Q: What does HSE06 give for a Ga vacancy with added 3 H near the interface of Al2O3 on As-terminated In0.5Ga0.5As(001) (depth 5.4 Å in the In0.5Ga0.5As, upper As-terminated (001) face against Al2O3, interface 1) (remark: one site in one model; shallow levels aren't counted)?
A: The q (E_VBM ≤ E_F ≤ E_CBM, In0.5Ga0.5As) is 0.00 e.